1. silver, (0001) thin film, approx. thickness 7 Å, Au instead of the outermost Ag: r2SCAN+rVV10 density of states within about 0.2 eV of the Fermi level 0.280 states/eV per atom
2. cubic rubidium hexabromostannate: PBEsol birefringence (extraordinary less ordinary index) 0.000
3. Cs2SnBr2I4 (Imm2), (110) surface, film thickness 13.7 Å: HSE06@PBE electron affinity 4.96 eV
4. Mg5AlIn (C2/m): r2SCAN density of states within about 0.4 eV of the Fermi level 0.343 states/eV per atom
5. Ga3Al2P5 (R3m), (11-20) surface, film thickness 5.8 Å: HSE06+D3(BJ) electron affinity 4.84 eV
6. HfTiS2Se2 (P2/m), sheet, 3 layers: rVV10 (remark: doubtful: the gap is so narrow that the bands may be crossed or inverted) computed band gap 0.08 eV
7. Nb2CN (Imm2), (100) surface, film thickness 4.5 Å: r2SCAN work function 3.94 eV
8. TiCrC2 (R-3m), substitutional hafnium on the titanium site (Hf(Ti)), 1 out of 7: r2SCAN (remark: doubtful: the cells may be in different spin or electronic states, so their differences needn't come from the stated change) lattice constant a 3.032 Å, lattice constant c 14.51 Å, change in volume per atom 5.476 %
9. HfSn2GeO8 (Imm2): SevenNet-l3i5 (machine-learned potential) bulk modulus 188 GPa
10. Al2InGaO6 (P-3m1), neutral oxygen vacancy (V(O)) (next to 3 Al), 30 atoms per supercell: LDA computed widest gap near the Fermi level 1.189 eV, computed gap between filled and empty levels 1.189 eV
11. NiSi, (001) film, about 8 Å thick: PBE work function 4.53 eV
12. CoNiSi (F-43m), (110) surface, 5.7 Å film: PBEsol net magnetic moment 0.49 μB per atom
13. WMoSe4 (Pmma), neutral selenium vacancy (V(Se)) (next to 2 Mo and 1 W), 24-atom supercell, elemental reference states: MACE-MPA-0 (machine-learned potential) (remark: doubtful: it includes the strain energy of another functional's geometry) formation energy 2.57 eV
14. Sc3In2N5 (Immm), (010) surface, 6.8 Å film: PBEsol surface energy 1.10 J/m²
15. corundum-type indium(III) oxide, (0001) surface, film thickness 12.1 Å: LDA electron affinity 5.50 eV [measured: In2O3 (Ia-3): electron affinity = 4.45 eV]
16. K2PtC2 (P-3m1), substitutional boron on the carbon site (B(C)), 25% B-doped: r2SCAN computed widest gap near the Fermi level 0.678 eV, computed gap between filled and empty levels 0.000 eV
17. Ge3As4 (I-43d): r2SCAN lattice constant a 8.659 Å
18. manganese selenide (P6_3/mmc), (10-10) surface, film thickness 9.8 Å: PBE (remark: not the ground state) work function 4.78 eV
19. Co4Pt2Ni (C2/m): EAM (force field) shear modulus (Hill average) 56.50 GPa, Young's modulus (Hill average) 154.3 GPa, Poisson's ratio (Hill average) 0.365, longitudinal speed of sound in a polycrystal 4.452 km/s, transverse speed of sound in a polycrystal 2.050 km/s, elastic Debye temperature 299.7 K
20. germanium, (001) surface, 4.3-Å-thick slab passivated with hydrogen: PBE electron affinity 3.43 eV
21. ruthenium, (0001) surface, film thickness 17.0 Å: MS2 work function 5.04 eV [measured: work function = 5.52 eV (single crystal, (0001) face, photoemission)]
22. InGaAl2N4 (Cm): PBE lattice constant a 11.95 Å, lattice constant b 3.253 Å, lattice constant c 5.660 Å, β of the conventional cell 117.7 °
23. aluminum, (311) surface, film thickness 6.1 Å: PBEsol density of states within about 0.2 eV of the Fermi level 0.365 states/eV per atom
24. Sn2SSe3 (Pm), sheet, 1 layer: PBE+D3(BJ) (remark: doubtful) electron affinity 5.30 eV
25. monoclinic HfO2 (P21/c), (001) surface, 7.9 Å film: LDA (remark: doubtful: it includes the strain energy of another functional's geometry) surface energy 2.10 J/m²
26. rutile germania (P4_2/mnm): HSE06@PBE computed band gap 3.70 eV [measured: band gap = 4.68 eV (rutile)]
27. vacancy-ordered double perovskite Cs2PtBr6 (Fm-3m), (110) surface, 7.5 Å film: BLYP ionization potential 6.14 eV
28. CoNiSi4 (R-3m), substitutional gallium on the silicon site (Ga(Si)) (10-fold site), 1 out of 16: LDA substitution energy 0.52 eV
29. PbSnO2 (P4mm), freestanding sheet, number of layers: 3: rev-vdW-DF2 mean distance to the nearest neighbour 2.278 Å, height between the outermost atoms 12.54 Å, mean spacing of the layers 5.079 Å
30. AuAlAsBr (Cc), (010) surface, 22.8 Å film: PBEsol mean distance to the nearest neighbour 2.436 Å, distance between the film's outermost nuclei 22.34 Å, shortest distance between two atoms 2.351 Å
31. Pb4C3Ge (P-4m2): r2SCAN (remark: doubtful) density of states within about 0.4 eV of the Fermi level 0.190 states/eV per atom
32. ScTaFeCo (P4mm), (110) surface, film thickness 6.5 Å: SevenNet-l3i5 (machine-learned potential) surface energy 1.52 J/m²